formula & symmetry & system & functional & remark & formation enthalpy [eV atom⁻¹] & experimental value \\
\hline
tetragonal Pt$_2$Na$_3$KH$_4$ & P$\bar{4}$m2 & - & r2SCAN & - & -0.34 & - \\
tetragonal Al$_5$AgCu$_4$ & P4/mmm & - & PBEsol & - & -0.14 & - \\
monoclinic W$_2$InCuO$_8$ & C2/c & - & rMS-RPBEl & doubtful: it includes the strain energy of another functional's geometry & -1.54 & - \\
rhombohedral BiMg$_2$N & R$\bar{3}$m & - & LDA & - & -0.82 & - \\
hexagonal ZnLaMg & P$\bar{6}$2m & - & PET-OMat-S (machine-learned potential) & - & -0.27 & - \\
hexagonal Ti$_3$WC$_4$ & P$\bar{6}$m2 & - & r2SCAN & - & -0.23 & - \\
Mn2FeSi & F-43m & - & r2SCAN & not the ground state; doubtful: the run may have ended in a false, metastable or unconverged electronic or spin state & -0.10 & - \\
CsRbCaFI3 & Imm2 & - & PBEsol & - & -2.14 & - \\
orthorhombic IrPb$_2$O$_3$ & Immm & - & vdW-DF-cx & - & -0.82 & - \\
NbNiCu & I4mm & - & RPA@r2SCAN & - & -0.05 & - \\
In5N3As2 & R-3m & - & PBEsol & - & 0.24 & - \\
monoclinic CdCu$_2$GeSe$_3$Te & Cm & - & MACE-MPA-0 (machine-learned potential) & - & -0.31 & - \\
SnSe2 & Fd-3m & - & r2SCAN+D3(BJ) & - & -0.44 & SnSe2 (P-3m1): formation enthalpy = -124.7 kJ/mol (298 K) \\
tetragonal ordered MgTe$_{0.5}$Se$_{0.5}$ & P4/mmm & (3+3) SL & r2SCAN & - & -1.19 & - \\
GaBiSe & P21/m & - & rVV10 & - & -0.28 & - \\
tetragonal ordered Mg$_{0.5}$Hg$_{0.5}$S & P$\bar{4}$m2 & - & r2SCAN & - & -0.92 & - \\
cubic PdFe$_4$V & F$\bar{4}$3m & - & r2SCAN & doubtful & -0.05 & - \\
orthorhombic NaKO & Cmce & - & LDA & - & -1.28 & - \\
orthorhombic BeHg$_3$SeTe$_3$ & Pmm2 & - & PBEsol & - & -0.19 & - \\
trigonal LuGa3Al2P6 & P3m1, No. 156 & - & MACE-MPA-0 (machine-learned potential) & - & -0.55 & - \\
Ta2TiMoSi4 & Pmm2 & - & r2SCAN & - & -0.29 & - \\
orthorhombic AgPdZr$_4$ & Cmmm & - & r2SCAN+SOC & - & -0.30 & - \\
NiB4 & R-3m & - & MACE-MPA-0 (machine-learned potential) & - & -0.04 & - \\
monoclinic ordered Ga$_2$Te$_{2.5}$S$_{0.5}$ & Cm & - & r2SCAN+D3(BJ) & doubtful: it includes the strain energy of another functional's geometry & -0.45 & - \\